Simulation summary

[r²SCAN+rVV10] Mg5RhAg (space group P4/mmm), Ru dopant on a Rh site, substitution level 1/4: average DOS within approximately ±0.4 eV of the Fermi level = 0.378 states/eV per atom